First-principles data

| compound | symmetry | functional | maximum atomic magnetic moment μ_max [Bohr magnetons] | μ0M [T] | E(lowest non-FM order) − E(FM) [meV per magnetic atom] |
|---|---|---|---|---|---|
| Na2CaV2O6 | I4/mmm, #139 | r²SCAN+U | 0.70 | 0.00 | -38 |